1. NiTl$_{2}$OsO$_{6}$ (nickel thallium osmium oxide) (Fm-3m, cubic), substitutional Ga on the Ni site, sublattice concentration 1/4: r2SCAN meta-GGA (remark: not the ground state) ΔE$_{sub}$ -1.67 eV